Simulation summary

According to rev-vdW-DF2, HfMo5 in P4/mmm has a density of states N(E) averaged over approximately EF ± 0.2 eV of 0.543 states/eV per atom.